Computed values

PET-OMat-S (machine-learned potential) predicts that orthorhombic InGa$_{3}$PBi$_{3}$ in Amm2 has a volume of 32 Å³ per atom.

HSE06 gives Hg substituting for Ga in Hf2GaAs3 in P-4m2 (1 in 8) a density of states within about 0.4 eV of the Fermi level of 0.279 states/eV per atom.

r2SCAN predicts that the (110) surface of W4Ir5Zn in P4/mmm (7.8 Å film) has a work function of 4.9 eV.

r2SCAN predicts that H substituting for O (4-fold site) in Ti4O5 in I4/m (1 in 20) has a substitution energy of 5.7 eV.

SOGGA gives the (100) surface of HfZrNb2Sn2 in I4mm (6.0 Å film) (remark: doubtful: it includes the strain energy of another functional's geometry) a surface energy of 2.2 J/m².

PBEsol gives trigonal Re$_{8}$U$_{3}$Sc in P3m1 (remark: doubtful: the cell and its end members may not have kept one structure) an energy of mixing from URe2 and ScRe2 in the P63/mmc structure of 52.99 meV/atom.

PET-MAD-S 1.6+D3(BJ) (machine-learned potential) gives Al4InAs2Sb3 in Cm a formation energy of -0.3 eV per atom.

PBEsol predicts that a neutral Zr vacancy in Zr6AuSn in Pm-3 (32-atom cell, from the pure elements) has a formation energy of 2.6 eV.

r2SCAN+rVV10 gives tetragonal Al$_{4}$GaP$_{2}$As$_{3}$ in I$\bar{4}$m2 a computed smallest direct gap of 1.842 eV.

HSE06 predicts that a neutral Se vacancy (next to 3 Hg and 1 Zn) in Cd3Hg3Zn2Se8 in Cmm2 (32-atom cell) has a computed widest gap near the Fermi level of 1.317 eV and a computed gap between filled and empty levels of 1.317 eV.

HSE06 gives a neutral scandium-on-lanthanum antisite (ScLa) (site 2 of 2) in orthorhombic ScLa$_{3}$O$_{6}$ in Amm2 (30 atoms per supercell, pure elements as reference) (remark: doubtful: it includes the strain energy of another functional's geometry) a formation energy of 0.7 eV.

LDA gives a neutral Ge-on-Si antisite (site 3 of 8) in GeSi8C in Cm (60-atom cell, from the pure elements) (remark: doubtful: it includes the strain energy of another functional's geometry) a formation energy of 0.0 eV.